RPBE//rev-vdW-DF2 run on dissociation of Cu(acac)2* into Cu(acac)* and acac* on the Cu(111) surface, acac: acetylacetonate (remark: the reactant is unbound in this method, so this means little; the top lies below the separated reactants or products) finished: activation barrier from the adsorbed reactant = -0.19 eV
PBEsol on HSE06 geometries run on rutile TiO2 (P42/mnm, #136), interstitial H atom, charge 0, spin 1/2, about C1 symmetry, nucleus: Ti with 6 O at 1.88 to 2.02 Å, 2.83 Å from the atom with the most spin (remark: not checked against measurements) finished: quadrupole coupling eQVzz/h of ⁴⁷Ti = 23.1 MHz
r²SCAN+rVV10 run on adsorbate-free TiN(100), reaction ZnEt2 → ZnEt* + Et* (dissociative adsorption), slab model with a 1.16 nm² lateral cell finished: zero-point correction to the activation barrier (from the adsorbed state) = -0.04 eV, zero-point correction to the transition-state energy (relative to the separated reactants) = -0.05 eV, zero-point correction to the adsorption energy before reaction = 0.00 eV, zero-point correction to the reaction energy (from the separated reactants to the product) = -0.04 eV
DD-PBE0 on r²SCAN geometries run on Ru atom inserted into amorphous Al3O3N, charge state +3, E_F at midgap, averaged over the lowest-energy site of each cell (remark: not checked against measurements; a learned potential made the glass) finished: solution energy (against a free Ru atom) = -1.49 eV